First-principles data

Within GGA-PBEsol, a neutral Ge vacancy (6-fold site) in Sn3Ge2SiN8 (R3m) (56-atom cell) (remark: doubtful: the moment doesn't fit the electron count, so bands are partly filled on this k-mesh) is found to have a net spin moment of the cell of 3.728 μB and a largest spin moment on one atom of 0.311 μB. Within DFT-LDA, NiSbAs (Pmn21) is found to have a lowest optical phonon at the zone centre (negative if imaginary) of 97.59 cm⁻¹. Cr on the Mo site in TaMoN (P4/nmm) (substitution level 1/8) was studied in r²SCAN, where its density of states within about 0.4 eV of the Fermi level equals 0.281 states/eV per atom. Within r2SCAN+rVV10, the (10-10) ScZr2Zn6 surface (P6/mmm) (12.8 Å thick) is found to have a work function of 4.55 eV. the (010) M'-gadolinium tantalate surface (16.4 Å thick) was studied in HSE, where its net magnetic moment equals 1.17 μB per atom. Within r²SCAN, Sn on the Ga site in Zr5Co2Ga (I4/mcm) (substitution level 1/4) is found to have a substitution energy of -0.03 eV. Within HSE, Cl on the Te site in rock-salt tin telluride (Fm-3m) (substitution level 1/16) is found to have a calculated gap between filled and empty levels of 0.000 eV. Within r²SCAN, a neutral Ca vacancy (next to 7 Au, 1 Ca and 6 Sn) in Ca2Au3Sn2 (C2/m) (42-site supercell, all Δμ = 0 relative to the elemental phases) (remark: doubtful) is found to have a formation energy of 2.58 eV. Within rVV10, ZrPtSSe3 (Pm) is found to have a formation energy of -0.83 eV per atom. SnSi2Ge3 (P-4m2) was studied in HSE, where its calculated widest gap near the Fermi level equals 0.563 eV and its calculated gap between filled and empty levels equals 0.563 eV. Within PET-OMAD-S (machine-learned potential), W2RuSe4 (P-1) is found to have a bulk modulus of 47 GPa. Within GGA-PBEsol, Co on the Cu site in Cu2NiAsS4 (I-42m) (substitution level 1/8) is found to have a substitution energy of -0.09 eV.